PBEsol, quasi-harmonic to first order run on CoIn8Tm2 [P4/mmm] finished: αL (directional mean, 300 K, PBEsol) = 16.0 10⁻⁶/K, average αL (PBEsol, 300–1000 K) = 16.4 10⁻⁶/K, PBEsol Grüneisen parameter γ at 300 K = 1.85, isochoric thermal pressure coefficient at 300 K calculated with the PBEsol functional = 3.43 MPa/K